Calculated properties

HSE gives Al on Si's site next to B on C's site in 3C-SiC (space group F-43m) a pairing energy (Al(Si)⁻ + B(C)⁰ → (Al(Si)–B(C))⁻, > 0 is attractive) of 0.33 eV and a pairing energy (Al(Si)⁻ + B(C)⁻ → (Al(Si)–B(C))²⁻, > 0 is attractive) of -1.03 eV.